First-principles data

SrHfPd2 (110) (space group No. 123) (4.8 Å film) was studied in r²SCAN, where its surface energy σ equals 0.9 J/m2. Within TASK, Ag substituting for Mg in Mg2Al3B10 (space group P6/mmm) (25% Ag) is found to have an electronic density of states near the Fermi level (within about 0.4 eV) of 0.097 states/eV per atom. Within HSE, Zn2Mg2S3Se (space group No. 25) is found to have a computed bandgap energy of 3.3 eV. Within r2SCAN+D3(BJ), platinum-site cadmium (CdPt) (next to 3 Pt and 3 Te) in Pt2Te3 (space group No. 166) (1 in 16) is found to have a substitutional energy of 1.1 eV. LuPdAl (space group No. 157) was studied in v2-sregTM, where its electronic density of states near the Fermi level (within about 0.4 eV) equals 0.617 states/eV per atom. Within PET-OMAD-S (machine-learned potential), Cd4HgS2TeSe2 (space group Cm) is found to have a ΔEf of -0.5 eV per atom. Within r²SCAN, TlCuF3 (100) (space group No. 140) (5.9 Å film) is found to have a surface energy σ of 0.3 J/m2. Tellurium-site arsenic (AsTe) (site 2 of 2) in Ag2ZnSnSTe3 (space group No. 8) (1 in 12) was studied in r2SCAN+D3(BJ)-ATM (remark: doubtful: it includes the strain energy of another functional's geometry), where its substitutional energy equals 0.7 eV.